r2SCAN run on Mn6BP (space group C2, No. 5) finished: 3d-projected electron count per Mn site in the occupied bands = 5.7, centre of gravity of the occupied Mn 3d states with respect to the Fermi energy = -2.86 eV, 2p-projected electron count per B site in the occupied bands = 3.0, centre of gravity of the occupied B 2p states with respect to the Fermi energy = -3.77 eV, 3p-projected electron count per P site in the occupied bands = 3.9, centre of gravity of the occupied P 3p states with respect to the Fermi energy = -5.58 eV